{"formula": "Si(110), with one H on each top Si atom", "case": "reaction Si-H* + PCl3 → Si-Cl* + PHCl2, 1.25 nm² cell", "xc": "r²SCAN+rVV10", "dTS(Si–Cl) of the bond formed in the reaction [angstrom]": 2.23, "dTS(P–H) of the bond formed in the reaction [angstrom]": 1.58, "Si–H separation at the saddle point for the bond that breaks [angstrom]": 2.13, "P–Cl separation at the saddle point for the bond that breaks [angstrom]": 2.35, "lower bound on the imaginary frequency along the reaction coordinate at the transition state [1/cm]": 148, "zero-point correction to the activation energy measured from the separated reactants [eV]": -0.01}